At the DFT-HSE06 level, a (100)-cut slab of MnPd2Ga (t_film ≈ 8 Å, surface ∥ parent {110}_tet, Cd replacing the outermost Ga) shows a work function φ of 4.06 eV. At the DFT-HSE06 level, a (001)-cut slab of YFe4Sn6 (~9 Å thick, indexed on the ordered crystal's axes) (remark: doubtful) shows a work function φ of 4.62 eV. At the DFT-PBEsol level, a (110) slab of ordered Zr0.2Ti0.8Fe (P4/mmm) (thickness t = 8.4 Å) shows a work function φ of 4.44 eV. At the r²SCAN+D3(BJ) level, a (010) slab of Sc3Cu (Immm) (thickness t = 9.5 Å) shows a work function φ of 3.39 eV.